Calculated properties

With DFT (r2SCAN), we obtain for the (010) surface of Sc4FeBi (C2/c) (12.4 Å film) a density of states within about 0.2 eV of the Fermi energy of 0.912 states/eV per atom.
With DFT (r2SCAN), we obtain for the (1 0 0) TiCoPtGa surface (I-4m2) (t_film = 3.9 Å) a density of states within about 0.2 eV of the Fermi energy of 0.456 states/eV per atom.
With DFT-PBEsol, we obtain for a film, in (100) orientation, of VRhAs (thickness ≈ 12 Å, Sb substituted for the outermost As) (remark: doubtful) a density of states within about 0.2 eV of the Fermi energy of 0.724 states/eV per atom, a near-EF spin polarization of 13.04 % and a maximum local spin moment of 0.935 Bohr magnetons.
Calculations on the (11-20) HfTa3C2As2 surface (P3m1) (t_film = 6.6 Å) with r²SCAN+SOC yield a density of states within about 0.2 eV of the Fermi energy of 0.483 states/eV per atom.
Calculations on the (1 0 0) TaPd8 surface (I4/mmm) (t_film = 16.5 Å) with DFT-PBEsol yield a density of states within about 0.2 eV of the Fermi energy of 0.912 states/eV per atom.
With DFT (r2SCAN), we obtain for the (1 1 0) Ir3Ni surface (P4/mmm) (t_film = 7.6 Å) a density of states within about 0.2 eV of the Fermi energy of 1.544 states/eV per atom.
With DFT (r2SCAN), we obtain for a film, in (001) orientation, of Ni2AuCu8 (roughly 11 angstroms thick, using the ordered phase's crystallographic axes) a density of states within about 0.2 eV of the Fermi energy of 0.442 states/eV per atom.
Calculations on the (10-10) NiAl5 surface (P-3m1) (t_film = 9.8 Å) with hybrid DFT (HSE06) yield a density of states within about 0.2 eV of the Fermi energy of 0.342 states/eV per atom.
With N12, we obtain for the (1 0 0) Cu2InSi surface (P2_1/m) (t_film = 7.9 Å) (remark: doubtful) a density of states within about 0.2 eV of the Fermi energy of 0.457 states/eV per atom.
Calculations on the (1 1 0) YAl surface (Pm-3m) (t_film = 5.0 Å) with HSEsol yield a density of states within about 0.2 eV of the Fermi energy of 0.452 states/eV per atom.
Calculations on BaCuGa3 (I4mm) with DFT-PBEsol yield a density of states within about 0.2 eV of the Fermi energy of 0.419 states/eV per atom, a Hill shear modulus of 34.05 GPa, a polycrystalline Young's modulus (Hill) of 86.22 GPa, a C11 of 107.1 GPa, a C12 of 24.19 GPa and a C13 of 50.16 GPa.
Calculations on the (11-20) Sc2SbTe surface (R-3m) (t_film = 4.1 Å) with r²SCAN+SOC yield a density of states within about 0.2 eV of the Fermi energy of 0.855 states/eV per atom.
Calculations on the (1 0 0) Sc2Ge surface (P4/nmm) (t_film = 10.1 Å) with r²SCAN+rVV10 yield a density of states within about 0.2 eV of the Fermi energy of 0.878 states/eV per atom.
With HSE12s+SOC, we obtain for HfTi2N2 (Immm) a density of states within about 0.2 eV of the Fermi energy of 0.319 states/eV per atom.
Calculations on the (0 0 1) BaY3Ru surface (Pmma) (t_film = 6.6 Å) with r²SCAN+SOC yield a density of states within about 0.2 eV of the Fermi energy of 1.313 states/eV per atom.
With PBEsol+SOC, we obtain for MoCo8 (I4/mmm) (remark: doubtful) a density of states within about 0.2 eV of the Fermi energy of 1.271 states/eV per atom, a maximum local spin moment of 1.254 Bohr magnetons and a maximum absolute m_orb over all atomic sites of 0.055 Bohr magnetons.
With DFT (r2SCAN), we obtain for ZrTiCu (P4/nmm) a density of states within about 0.2 eV of the Fermi energy of 0.622 states/eV per atom.
Calculations on the (1 1 0) SnCoGe surface (F-43m) (t_film = 14.5 Å) with hybrid DFT (HSE06) (remark: doubtful) yield a density of states within about 0.2 eV of the Fermi energy of 0.404 states/eV per atom.
Calculations on the (0001) surface of Bi3Se3O (P63/m) (15.1 Å film) with DFT (r2SCAN) yield a density of states within about 0.2 eV of the Fermi energy of 0.422 states/eV per atom.
Calculations on Zr4TiC5 (I4/mmm) with DFT-PBEsol yield a density of states within about 0.2 eV of the Fermi energy of 0.148 states/eV per atom, a Hill shear modulus of 169.6 GPa, a polycrystalline Young's modulus (Hill) of 411.4 GPa, a C11 of 459.4 GPa, a C12 of 146.4 GPa and a C13 of 108.6 GPa.
With DFT-PBEsol, we obtain for V3B2 (P4/mbm) a density of states within about 0.2 eV of the Fermi energy of 0.365 states/eV per atom.
With r²SCAN+SOC, we obtain for RuPt2 (I4/mmm) a density of states within about 0.2 eV of the Fermi energy of 1.312 states/eV per atom and a Fermi velocity averaged over the Fermi surface of 3.728 10⁵ m/s.
With SG4, we obtain for ThCuAsO (P4/nmm) a density of states within about 0.2 eV of the Fermi energy of 0.054 states/eV per atom, a Hill shear modulus of 75.31 GPa, a polycrystalline Young's modulus (Hill) of 191.9 GPa, a C11 of 271.0 GPa, a C12 of 83.25 GPa and a C13 of 104.8 GPa.
With BEEF-vdW, we obtain for the (0 1 0) LaIrIn2 surface (Cmcm) (t_film = 15.3 Å) a density of states within about 0.2 eV of the Fermi energy of 0.558 states/eV per atom.
Calculations on the (0 0 1) Sr3Pd2As3 surface (Cmcm) (t_film = 7.9 Å) with DFT-PBEsol yield a density of states within about 0.2 eV of the Fermi energy of 0.845 states/eV per atom.
With HSE12s, we obtain for the (110) surface of Pd2AuCu3 (P4/mmm) (4.3 Å film) a density of states within about 0.2 eV of the Fermi energy of 0.193 states/eV per atom.
With DFT (r2SCAN), we obtain for the (100) surface of Ca4Pd2N (I4/mmm) (9.3 Å film) (remark: doubtful: the k-mesh, or the interpolation on it, may be too coarse) a density of states within about 0.2 eV of the Fermi energy of 0.353 states/eV per atom.
With TM, we obtain for V5RuFe4 (P4/mmm) a density of states within about 0.2 eV of the Fermi energy of 1.125 states/eV per atom, a near-EF spin polarization of 52.68 % and a maximum local spin moment of 1.252 Bohr magnetons.
With DFT-PBEsol, we obtain for La3GeN (P4/mbm) a density of states within about 0.2 eV of the Fermi energy of 0.708 states/eV per atom, a Hill shear modulus of 33.79 GPa, a polycrystalline Young's modulus (Hill) of 88.61 GPa, a C11 of 115.9 GPa, a C12 of 54.87 GPa and a C13 of 58.58 GPa.
Calculations on Pd2Ni (I4/mmm) with DFT (LDA) yield a density of states within about 0.2 eV of the Fermi energy of 1.668 states/eV per atom, a Fermi velocity averaged over the Fermi surface of 2.737 10⁵ m/s, a near-EF spin polarization of -62.45 % and a maximum local spin moment of 0.822 Bohr magnetons.
With DFT-PBEsol, we obtain for the (10-10) HfPo surface (P6_3/mmc) (t_film = 12.8 Å) a density of states within about 0.2 eV of the Fermi energy of 0.373 states/eV per atom.
With HSE12s, we obtain for the (10-10) TaAu5 surface (P-62m) (t_film = 17.1 Å) a density of states within about 0.2 eV of the Fermi energy of 0.388 states/eV per atom.